PBEsol run on amorphous SiO2 with 4.1 OH per nm², band of the Si-O stretch of OH bonded to Si (the lower in wavenumber of 2 such; 2 modes per cell) at the reacting site after the step O-H* + Si(nPr)(OMe)3 → O-Si(OMe)3* + C3H8, 1.5 nm² cell (remark: such values missed their lab check in r2SCAN+rVV10; one small patch, and a learned potential made the glass; the product may have lower forms) finished: harmonic wavenumber (intensity-weighted mean) = 929 cm-1